PbSnS<sub>2</sub> (P2<sub>1</sub>/c), free-standing 2D crystal, 3 ML | hybrid DFT (HSE06) | calculated E<sub>gap</sub> 1.73 eV [measured: bulk PbSnS2 (Pnma): optical gap 1.05 eV]
Zr<sub>2</sub>TiSe<sub>6</sub>, free-standing 2D crystal | HISS | conduction band minimum below the vacuum level 5.09 eV